First-principles data

- silylation channel of the gas-phase RuF5 + SiH4 reaction leading to Ru(SiH3)F4 + HF: ωB97X-D3(BJ) Ru-F distance (reacting bond in the first reactant) 1.83 Å, Ru-F Mayer bond order (reacting bond in the first reactant) 0.89, Hirshfeld charge on the Ru in the first reactant 1.02 e, H-Si distance (reacting bond in the second reactant) 1.48 Å, H-Si Mayer bond order (reacting bond in the second reactant) 0.96
- gaseous RuF2(CO), name: carbonyldifluororuthenium: ωB97X-D3(BJ) Ru-F distance (center to ligand) 1.899 Å, Ru-C distance 1.819 Å, C-Ru-F angle 98 degrees, F-Ru-F angle 164 degrees
- transition state for the gas-phase ligand-exchange reaction RuF5 + SiH2Cl2 → RuHF4 + SiHCl2F, quartet path: ωB97X-D3(BJ) Ru-F distance (breaking bond) 1.94 Å, Ru-F Mayer bond order (breaking bond) 0.52, Si-H distance (breaking bond) 1.64 Å, Si-H Mayer bond order (breaking bond) 0.46, Ru-H distance (forming bond) 1.74 Å, Ru-H Mayer bond order (forming bond) 0.46
- gaseous RuF3Cl, name: chlorotrifluororuthenium: ωB97X-D3(BJ) (remark: a ground state's spin is unsure) Ru-F distance (center to ligand) 1.838 Å, Ru-Cl distance 2.204 Å, smallest Cl-Ru-F angle 94 degrees, largest Cl-Ru-F angle 151 degrees, smallest F-Ru-F angle 92 degrees, largest F-Ru-F angle 158 degrees
- gaseous RuF2(CO)2⁺, quartet, cation of: dicarbonyldifluororuthenium: ωB97X-D3(BJ) Ru-F distance (center to ligand) 1.821 Å, Ru-C distance (center to ligand) 2.118 Å, C-Ru-C angle 180 degrees, C-Ru-F angle 90 degrees, F-Ru-F angle 180 degrees
- gaseous RuF2(CO)2, name: dicarbonyldifluororuthenium: ωB97X-D3(BJ) (remark: a ground state's spin is unsure) Ru-F distance (center to ligand) 1.931 Å, Ru-C distance (center to ligand) 1.806 Å, C-Ru-C angle 86 degrees, C-Ru-F angle 101 degrees, F-Ru-F angle 150 degrees
- gaseous RuF(CO)3, name: tricarbonylfluororuthenium: ωB97X-D3(BJ) Ru-F distance 1.971 Å, shortest Ru-C distance (center to ligand) 1.872 Å, longest Ru-C distance (center to ligand) 1.980 Å, smallest C-Ru-C angle 91 degrees, largest C-Ru-C angle 178 degrees, smallest C-Ru-F angle 89 degrees
- gaseous RuF4⁺, doublet, cation of: ruthenium tetrafluoride: ωB97X-D3(BJ) (remark: a ground state's spin is unsure) Ru-F distance (center to ligand) 1.754 Å, smallest F-Ru-F angle 105 degrees, largest F-Ru-F angle 118 degrees
- gaseous RuF2(CO)4⁺, doublet, cation of: tetracarbonyldifluororuthenium: ωB97X-D3(BJ) Ru-F distance (center to ligand) 1.881 Å, shortest Ru-C distance (center to ligand) 2.033 Å, longest Ru-C distance (center to ligand) 2.050 Å, smallest C-Ru-C angle 91 degrees, largest C-Ru-C angle 171 degrees, smallest C-Ru-F angle 85 degrees
- insertion reaction RuOF4 + SiH2 → RuO(SiH2F)F3 in the gas phase: ωB97X-D3(BJ) Ru-F distance (reacting bond in the first reactant) 1.83 Å, Ru-F Mayer bond order (reacting bond in the first reactant) 0.83, Hirshfeld charge on the Ru in the first reactant 1.00 e